[PBEsol] CuScS₂ (space group P3m1), under uniaxial strain of -1.6% in the [0001] direction (remark: without LO-TO splitting): top optical phonon = 376 cm⁻¹
[PBEsol] InAl3N4 (space group P3m1), at 8 GPa: static permittivity = 9.4
[PET-OMat-S (machine-learned potential)] Al (space group Fm-3m), started as fcc: bulk modulus = 76 GPa [observed: bulk modulus = 75.5 GPa (99.996% purity)]
[PBE] LuLaO₂S (space group P3m1) (remark: doubtful): hole mass (harmonic mean over directions) = 3.721 m_e